* Sr2AuIn5 (Cmcm): r²SCAN imaginary part of the interband dielectric function at 0.5 eV 56, imaginary part of the interband dielectric function at 0.75 eV 61, imaginary part of the interband dielectric function at 1 eV 37, imaginary part of the interband dielectric function at 1.25 eV 32, imaginary part of the interband dielectric function at 1.5 eV 33, imaginary part of the interband dielectric function at 2 eV 23
* Hf11Ga10 (I4/mmm): r²SCAN imaginary part of the interband dielectric function at 3 eV 13, imaginary part of the interband dielectric function at 5 eV 11
* LaYZnIn (F-43m): r²SCAN imaginary part of the interband dielectric function at 0.5 eV 40, imaginary part of the interband dielectric function at 0.75 eV 25, imaginary part of the interband dielectric function at 1 eV 23, imaginary part of the interband dielectric function at 1.25 eV 28, imaginary part of the interband dielectric function at 1.5 eV 32, imaginary part of the interband dielectric function at 2 eV 23
* SrAgSn2 (Cmcm): r²SCAN imaginary part of the interband dielectric function at 0.5 eV 39, imaginary part of the interband dielectric function at 0.75 eV 27, imaginary part of the interband dielectric function at 1 eV 34, imaginary part of the interband dielectric function at 1.25 eV 23, imaginary part of the interband dielectric function at 1.5 eV 17, imaginary part of the interband dielectric function at 2 eV 18
* Pd14ZnBi (P4/mmm): r²SCAN imaginary part of the interband dielectric function at 3 eV 11, imaginary part of the interband dielectric function at 5 eV 5.6
* TiWC2 (R-3m): r²SCAN imaginary part of the interband dielectric function at 0.5 eV 73, imaginary part of the interband dielectric function at 0.75 eV 71, imaginary part of the interband dielectric function at 1 eV 45, imaginary part of the interband dielectric function at 1.25 eV 21, imaginary part of the interband dielectric function at 1.5 eV 16, imaginary part of the interband dielectric function at 2 eV 11
* Dy2ReB6 (Pbam): r²SCAN imaginary part of the interband dielectric function at 3 eV 14, imaginary part of the interband dielectric function at 5 eV 10
* Sc3CuAu2In3 (P-62m): r²SCAN imaginary part of the interband dielectric function at 3 eV 16, imaginary part of the interband dielectric function at 5 eV 8.6
* SrCoSn3 (I4mm): r²SCAN imaginary part of the interband dielectric function at 0.5 eV 37, imaginary part of the interband dielectric function at 0.75 eV 31, imaginary part of the interband dielectric function at 1 eV 51, imaginary part of the interband dielectric function at 1.25 eV 29, imaginary part of the interband dielectric function at 1.5 eV 29, imaginary part of the interband dielectric function at 2 eV 21
* La5Sb4S (Immm): r2SCAN+rVV10 imaginary part of the interband dielectric function at 0.5 eV 3.2, imaginary part of the interband dielectric function at 0.75 eV 1.2, imaginary part of the interband dielectric function at 1 eV 1.4, imaginary part of the interband dielectric function at 1.25 eV 3.8, imaginary part of the interband dielectric function at 1.5 eV 7.7, imaginary part of the interband dielectric function at 2 eV 8.3
* SrMgPd2Si2 (P-3m1): r²SCAN imaginary part of the interband dielectric function at 3 eV 5.7, imaginary part of the interband dielectric function at 5 eV 6.7
* Lu5Si3B (P6_3/mcm): r²SCAN imaginary part of the interband dielectric function at 3 eV 12, imaginary part of the interband dielectric function at 5 eV 7.5
* Ca3Pd2Ge3 (Cmcm): r²SCAN imaginary part of the interband dielectric function at 3 eV 9.0, imaginary part of the interband dielectric function at 5 eV 5.9
* Ca3RhAl3Si2 (P-62m): r²SCAN imaginary part of the interband dielectric function at 0.5 eV 15, imaginary part of the interband dielectric function at 0.75 eV 6.6, imaginary part of the interband dielectric function at 1 eV 16, imaginary part of the interband dielectric function at 1.25 eV 23, imaginary part of the interband dielectric function at 1.5 eV 25, imaginary part of the interband dielectric function at 2 eV 19
* Pt2Bi3 (R-3c): r2SCAN+rVV10 imaginary part of the interband dielectric function at 3 eV 14, imaginary part of the interband dielectric function at 5 eV 5.6
* Hf2ZrC3 (Pnma): r²SCAN imaginary part of the interband dielectric function at 3 eV 10, imaginary part of the interband dielectric function at 5 eV 9.2